DFT results

hydroxylated monoclinic HfO2(-111), with 2.3 terminal OH and 2.3 bridging OH per nm², surface Hf atom (bonded to 6 O, and to Cl of the adsorbate; 1.5 Å below the adsorbate-free surface's top heavy atom) beside intact adsorbed SiCl2, coverage 0.76 per nm² by r2SCAN ΔSCF on r2SCAN+rVV10 geometries (remark: its lab check passed, but had no case like this; at best metastable, as a reacted form is lower; less sure for a transition metal in a compound) => initial-state part of the Hf 4f7/2 shift (relative to the substrate's own line) 0.20 eV